{"formula": "dissociative ionization of gas-phase SnF3 by electron impact to give SnF2⁺ + F + 2e⁻", "xc": "CCSD(T)//ωB97X-D3(BJ)", "remark": "not checked against measurements", "thermochemical threshold energy at 0 K [eV]": 13.72}
{"formula": "the gas-phase ion-pair formation e⁻ + GeMe3(O2CH) → GeMe3⁺ + O2CH⁻ + e⁻", "xc": "PBE0-D3(BJ)//ωB97X-D3(BJ)", "remark": "not checked against measurements", "thermochemical threshold energy at 0 K [eV]": 7.30}